compound & case & method & remark & work function [eV] \\
\hline
Sn$_{2}$SSe$_{2}$Te & two-dimensional structure & PBE+D3(BJ) & doubtful & 5.06 \\